Calculated properties

Formula & Space group & Case & Functional & Remark & Result \\
\hline
V2CoNiSi2 & R-3m & (11-20) surface, 3.8 Å film & r2SCAN & doubtful & density of electronic states g(E) within roughly 0.2 eV on either side of the Fermi level 0.724 states/eV per atom; spin polarisation of the electronic states near the Fermi level 30.26 %; max. atomic spin moment m$_{s}$ 2.009 μB \\
Pd$_{2}$AuBi & Fm-3m & (1 1 0) facet, 4.6 Å film & PBEsol & doubtful & density of electronic states g(E) within roughly 0.2 eV on either side of the Fermi level 0.713 states/eV per atom \\
Sr$_{2}$PtSn$_{6}$ & P-3m1 & (0001) facet, 12.0 Å film & PBEsol & doubtful: the cells may differ in a second way, such as a distortion that only some of them made, so their differences needn't come from the stated change & density of electronic states g(E) within roughly 0.2 eV on either side of the Fermi level 0.588 states/eV per atom \\
Pd2Au2Bi & P4/mbm & (100) surface, 3.6 Å film & r2SCAN & doubtful & density of electronic states g(E) within roughly 0.2 eV on either side of the Fermi level 0.482 states/eV per atom \\
TiWN2 & P3m1 & (11-20) surface, 7.6 Å film & r2SCAN+D3(BJ) & - & density of electronic states g(E) within roughly 0.2 eV on either side of the Fermi level 0.420 states/eV per atom \\
TiPd & P4/mmm & (1 1 0) facet, 21.7 Å film & rev-vdW-DF2 & - & density of electronic states g(E) within roughly 0.2 eV on either side of the Fermi level 1.345 states/eV per atom \\
Zr$_{3}$TaS$_{8}$ & R-3m & ultrathin sheet, 1 layer & HSE06+D3(BJ) & - & density of electronic states g(E) within roughly 0.2 eV on either side of the Fermi level 0.366 states/eV per atom \\
CaLaIrCu & Amm2 & (0 1 0) facet, 10.1 Å film & r2SCAN+SOC & - & density of electronic states g(E) within roughly 0.2 eV on either side of the Fermi level 0.652 states/eV per atom \\